DFT results

Q: What does DFT (LDA) give for InGaSe2Te [R3m]?
A: The density of electronic states g(E) within roughly 0.2 eV on either side of the Fermi level is 0.285 states/eV per atom.